compound; system; functional; remark; electric quadrupole coupling constant C_Q of the O-17 nucleus [MHz]
amorphous InGaZnO4 quenched at 270 K/ps; "O atom (bonded to 1 In, 1 Ga and 1 Zn; to 2 In, 1 Ga and 1 Zn without the defect; 3.10 Å from the defect) at an O vacancy (charge +2; the missing O was bonded to 1 In, 1 Ga and 1 Zn; nearest metals Zn at 2.1 Å, In at 2.5 Å, Ga at 3.0 Å, Ga at 3.1 Å and Ga at 3.5 Å)"; HSE06 on r²SCAN geometries; "such values missed their lab check; a learned potential made the glass"; 6.07